crystal	system	method	remark	vibrational zero-point energy of the vapour relative to the solid [kJ/mol]
sublimation In2(C4H7O3)2(Me)4(s) → In2(C4H7O3)2(Me)4(g) (C4H7O3 has SMILES COC(=O)C(C)[O-])	molecular crystal, space group P1, 1 formula unit per primitive cell	rev-vdW-DF2	this method missed its lab check on differences between like compounds	-5.0